Formula & System & Method & Remark & Result \\
\hline
Ag & vacancy-assisted diffusion of substitutional Zr on Ag sites, path: the lowest for long-range travel & RPBE & a rival form or path lies close; the same calculation in PBEsol missed its lab check & lowest principal value of the saddle's elastic dipole less the ground state's orientation average (positive if it expands the crystal) -3.3 eV; middle principal value of the saddle's elastic dipole less the ground state's orientation average (positive if it expands the crystal) -0.3 eV; highest principal value of the saddle's elastic dipole less the ground state's orientation average (positive if it expands the crystal) 3.4 eV \\
a free-standing (100) film of 6 cation layers cut from polar orthorhombic (Pca21) Hf0.5Zr0.5O2 & polar axis c, Hf and Zr in alternate planes, 1×2 cell, bare, doped with 1 Ge for Hf per 51 Å² cell, dopants in the second cation layer at the face with the lower vacuum level before doping & r2SCAN on r2SCAN+rVV10 geometries & not checked against measurements & solution energy (taking up rutile GeO2 and giving off monoclinic HfO2) -0.112 eV per Ge; change on doping in the vacuum-level step (face with the higher vacuum level before doping minus face with the lower vacuum level before doping) -0.06 eV \\
dissociation of adsorbed CO₂ into adsorbed CO and O on Ru(0001) & - & rev-vdW-DF2 & this method missed its lab check & activation barrier from the adsorbed reactant 0.28 eV; energy of the transition state relative to the gas-phase reactant -0.22 eV \\
amorphous 4:1:1 indium-gallium-zinc oxide & O atom (bonded to 3 In and 1 Zn at 2.06 to 2.33 Å), pristine structure from quench run 2 & HSE06 on r2SCAN geometries & such values missed their lab check; a learned potential made the glass & quadrupole coupling C_Q of ¹⁷O 2.64 MHz \\
free-standing rock-salt (Fm-3m) AlN(110) slab with 10 cation layers & pristine surface & r2SCAN+rVV10 & not checked against measurements & mean bond length of N bound to 4 cations (at the surface) 1.97 Å; mean Bader charge of N bound to 4 cations (at the surface) -2.27 e \\
hydrogenated silicon-rich silicon nitride (SRN, a-SiN:H, H atomic fraction 13%) represented by Si₅₂N₅₆H₁₆ & reaction Si-N + NH3 → Si-NH2 + H-N of one molecule with one Si-N bond, one scissile bond of 1.78 Å, chosen for a low-energy TS, Si under attack linked to 3 N and 1 Si, leaving-group N linked to 3 Si at 103° and 113° to the scissile bond & r2SCAN on r2SCAN+rVV10 geometries & not checked against measurements; the glass is a bond-switching model & energy of the molecule beside the bond before it reacts (relative to the free gas and the empty glass) -0.67 eV \\
alpha-Al₂O₃ & substitutional Na on the Al site (Na(Al)), defects of charge -2 at 1×10²⁰ cm⁻³, no scattering by free electrons or holes, mean over crystal directions & PBEsol (partly with r2SCAN force constants) + T-matrix and Boltzmann transport & the same calculation in r2SCAN missed its lab check on dopants that give free carriers; the defect's scattering is probably a little low & lattice thermal conductivity at 300 K (with only the defect's force-constant change) 31.0 W/(m K) \\
yttrium-doped ZrO₂ in the polar Pca2_1 phase, Y on 6.25% of cation sites with compensating V_O on 1.56% of O sites & (111) growth plane, +2% biaxial strain, disorder represented by a single quasi-random Zr₃₀Y₂O₆₃ supercell & DFT (LDA) & not checked against measurements & lattice constant a 5.254 Å; lattice constant b 5.072 Å; lattice constant c 5.093 Å \\
5-layer stack of BN in Ab Bc Ca Ab Ba stacking & stacking order: bottom → top, anions: uppercase & rev-vdW-DF2 with spin-orbit coupling & not checked against measurements & valence band maximum relative to the vacuum above (at K) -5.617 eV; share of the valence band maximum on layer 1 from the bottom 100 %; share of the valence band maximum on layer 2 from the bottom 0.00 %; share of the valence band maximum on layer 3 from the bottom 0.00 %; share of the valence band maximum on layer 4 from the bottom 0.00 %; share of the valence band maximum on layer 5 from the bottom 0.00 % \\
CHOH* → HCO* + H* on Ru/Si-terminated RuSi(110) with the CsCl structure & - & rev-vdW-DF2 & not checked against measurements & reaction energy (each species adsorbed separately) -0.17 eV \\
beta-Si₃N₄ & substitutional P on the Si site adjacent to substitutional P on the Si site (P(Si)–P(Si)), charge -1, spin 1/2, about C1 symmetry, nucleus: P with 2 N at 1.73 to 1.76 Å, part of the defect and with the most spin & r2SCAN on HSE06 geometries & this charge is never the stable one; the isotropic part lacks core polarization & isotropic ³¹P hyperfine coupling a 443 MHz; axial ³¹P hyperfine coupling b (A∥ = a + 2b) 259 MHz \\
wurtzite CoO(0001) with 5.7 bridging OH per nm² (a model of cobalt's native oxide) & bis(cyclopentadienyl)ruthenium adsorbed, 1.40 nm² cell, gas at 10 Pa & transition-state theory on optB88-vdW//r2SCAN+rVV10 & not checked against measurements; this method nearly closes the oxide's gap & log10 of the equilibrium fractional coverage by the intact molecule, ignoring reactions (250 °C) -5.7 \\